Computed values

diamond cubic Si (Fd-3m), Au on Si's site next to interstitial Li, charge 0, C3v symmetry | r2SCAN (remark: the ground state's spin is unsure) | average Li–Si bond length (3 bonds of the defect Li, 64-site supercell, single k-point) 2.458 angstrom | net μ_spin 2 μB